DFT results

spinel CaY2S4 / r²SCAN / theoretical density: 3.04 g cm⁻³ / E_compound − E_competing phases: 43 meV/atom / cohesive energy: 5.54 eV/atom; vs observed: CaY2S4 (Yb3S4 type, Pnma): density = 3.48 g/cm³ (low-temperature modification, X-ray)
Ni2AlSi (P21) / PBE / theoretical density: 6.05 g cm⁻³ / E_compound − E_competing phases: 4 meV/atom / cohesive energy: 4.95 eV/atom / total density of states (TDOS) at EF: 0.39 per eV per atom
Rb2RuF6 (P-3m1) / PBE / formation energy: -2.33 eV/atom
Ba2SrY4O9 (R3c) / BEEF-vdW / net magnetic moment μ: 0.00 μB/atom
Zr2Mn (I4/mcm) / PBE / volume: 19.2 Å3/atom
Ba2PtCl2 (P-3m1) / PBE / theoretical VBM–CBM gap: 2.15 eV
Ba3CoFeO7 (Cm) / r2SCAN+U / max. atomic moment: 2.68 μB / magnetic polarization J: 0.00 T / energy advantage of parallel spin alignment over the best alternative arrangement: -1 meV per magnetic atom
TiTaTe4 (P2/m) / r2SCAN+rVV10 / volume: 27.4 Å3/atom
Zr3Ni4Sb4 (I-42m) / PBE / volume: 20.5 Å3/atom
LaAu2InSi (I4mm) / r²SCAN / total density of states (TDOS) at EF: 0.36 per eV per atom
Cs2V2HBr5 (Ama2), transition: Néel / r2SCAN+U fit to orders / Curie–Weiss temperature ΘCW from exchange parameters fitted to magnetic orderings: -530 K
Sr2MgCoO6 (Fm-3m) / r²SCAN / net magnetic moment μ: 0.30 μB/atom
CsLaMn4N4 (P4/mmm) / r²SCAN / volume: 14.8 Å3/atom
calcium metatantalate (Pmc21) / PBE / formation energy: -2.99 eV/atom
NaEu2Cu2P3 (R-3m) / PBE / net magnetic moment μ: 1.59 μB/atom
Cs2NiPdF6 (P4/mmm) / r2SCAN+U / volume: 15.7 Å3/atom